CH<sub>3</sub>OH* → CH<sub>2</sub>OH* + H* on Ir(211) / optB88-vdW//rev-vdW-DF2 (remark: the same calculation in rev-vdW-DF2 missed its lab check) / activation barrier relative to the adsorbed reactant 0.56 eV / TS energy vs. gas-phase reactant -0.37 eV
decomposition of surface-bound SiH<sub>4</sub> to surface-bound SiH<sub>3</sub> and H on Rh(111) with 7.0 coadsorbed Cl atoms per nm², 1.01 nm² cell / optB88-vdW//rev-vdW-DF2 (remark: the same calculation in rev-vdW-DF2 missed its lab check on clean surfaces' barriers; an adsorbed state may be short-lived; it may split as it lands) / activation barrier relative to the adsorbed reactant 0.03 eV